gas-phase reaction Mg(vinyl)Cl → MgCl + vinyl; ωB97M-V//PBE0-D3(BJ) (remark: not checked against measurements); bond dissociation enthalpy at 298 K: 305.2 kJ/mol; Gibbs energy of reaction at 298 K and 1 bar: 261 kJ/mol; Gibbs energy of reaction at 500 K and 1 bar: 230 kJ/mol; Gibbs energy of reaction at 700 K and 1 bar: 199 kJ/mol
added Ni atom in a-CaMgSi₂O₆, E_F halfway between the valence and conduction band edges; DD-PBE0 on r2SCAN geometries (remark: not checked against measurements; a learned potential made the glass); most stable charge state: 2 e
gaseous hydroxytrimethylsilane (SiMe3(OH)), C atom (bonded to 3 H and Si; one of 3 alike), free molecule; HSE06 ΔSCF on r2SCAN+rVV10 geometries; core-level C 1s binding energy (from the vacuum level, calibrated to one measured line): 289.91 eV; core-level C 1s binding-energy shift (relative to C bonded to 4 H in gaseous CH4): -0.93 eV
the first transition state in the aqueous cleavage of the Si-C bond of Si(CH2SiH3)2(OH)-CH2SiH3 (a cluster model of SiC or SiCO) by F⁻, 3 further explicit waters, etchant at 1 mol/L, associative path; at this point: Si-F forms; ωB97M-V/SMD//B3LYP-D4; Si-C Wiberg bond order (bond to the leaving group): 0.81; intrinsic atomic orbital charge on the central Si: 1.54 e; intrinsic atomic orbital charge on the leaving C: -1.07 e; Si-F Wiberg bond order (forming bond): 0.19